When TlLaLi in P-62m, no. 189 is calculated with DFT-r2SCAN, the net magnetic moment is 0.00 μB per atom.

When Ga2Be2Fe9Nb5 in P-6m2, no. 187 is calculated with DFT-r2SCAN, the net magnetic moment is 0.27 μB per atom.

When Nowotny–Juza lithium zinc phosphide is calculated with LAK, the net magnetic moment is 0.00 μB per atom.

When ThTl2F6 in Pccm, no. 49 is calculated with DFT-r2SCAN, the net magnetic moment is 0.00 μB per atom.

We ran DFT-r2SCAN on PtTcSc2 in Fm-3m, no. 225 and found that its net magnetic moment is 0.00 μB per atom.

When Mn2CuKS3 in Fmmm, no. 69 is calculated with DFT-PBE, the net magnetic moment is 0.00 μB per atom.

We ran DFT-r2SCAN on ZnRe in R-3m, no. 166 and found that its net magnetic moment is 0.00 μB per atom.

We ran DFT-r2SCAN on Ir4YLaP4 in P4mm, no. 99 and found that its net magnetic moment is 0.00 μB per atom.

When ThTi2H6 in R3 is calculated with DFT-r2SCAN, the net magnetic moment is 0.00 μB per atom.

When Sc2Mg3Si3O12 in P2_1/c, no. 14 is calculated with DFT-r2SCAN, the net magnetic moment is 0.00 μB per atom.

When KMnVO4 in R3c is calculated with r²SCAN+U, the net magnetic moment is 0.00 μB per atom.

We ran r²SCAN+rVV10 on TaVO4 in I41md and found that its net magnetic moment is 0.33 μB per atom.

When NaCs2Sb in F-43m, no. 216 is calculated with DFT-r2SCAN, the net magnetic moment is 0.00 μB per atom.

We ran DFT-r2SCAN on Ag5Ti3Li2 in P4/nmm, no. 129 and found that its net magnetic moment is 0.00 μB per atom.

When Os3Zr5O in P6_3/mcm, no. 193 is calculated with DFT-r2SCAN, the net magnetic moment is 0.00 μB per atom.

When Ra2ScNbO6 in Fm-3m is calculated with DFT-r2SCAN, the net magnetic moment is 0.00 μB per atom.